Simulation summary

reaction HfH(cyclo[CCHCHCHCH])(NH)* → HfH(cyclo[CCHCHCHCH])* + NH* on Hf/N-terminated HfN(100); RPBE//rev-vdW-DF2; activation barrier from the adsorbed reactant: 2.22 eV
P(CH3)2(ads) → PCH3(ads) + CH3(ads) on η2-phase CuAl(001), Al/Cu-terminated, Miller indices referred to axes b < c < a; rev-vdW-DF2 (remark: this method missed its lab check); activation barrier from the adsorbed reactant: 1.77 eV
the reaction SiH3Cl* → SiH3* + Cl* on Si-terminated C54-TiSi2(111) precovered with 4.4 CH3CH(CH3)O per nm², 1.36 nm² cell; rev-vdW-DF2 (remark: this method missed its lab check on clean surfaces' barriers; the surface itself rearranges; the layer rearranges into a lower form than its reference; an adsorbed state may be short-lived; the layer has a lower arrangement that the search missed; the saddle has no imaginary mode on a rigid slab; counts from the reactant's rearranged layer; the top may be too high, as its layer is in a higher form than the reactant's; the search may have missed a lower arrangement of the layer; further bonds break past the saddle); activation barrier from the adsorbed reactant: 0.84 eV
reaction SiH3N(CH3)2* → N(CH3)2* + SiH3* on Ni/Si-terminated NiSi(111) precovered with 1.9 (EtCp) per nm², 1.54 nm² cell; rev-vdW-DF2 (remark: this method missed its lab check on clean surfaces' barriers); activation barrier from the adsorbed reactant: 0.27 eV